Simulation summary

crystal & case & method & remark & Si 2p3/2 XPS binding energy referred to the vacuum level of the surface before adsorption and calibrated to a single measured peak [eV] & Si 2p3/2 CLS relative to the substrate component [eV] \\
\hline
silicon (100) surface in the 2×1 reconstruction with one chlorine atom bonded to each dimer atom & surface Si atom (bonded to 4 Si and Cl; 2.9 Å below the adsorbate-free surface's top heavy atom) beside intact adsorbed imidazole, coverage 0.85 per nm² & PBEsol ΔSCF on r2SCAN+rVV10 geometries & a bond of the surface opens & 105.30 & 0.29 \\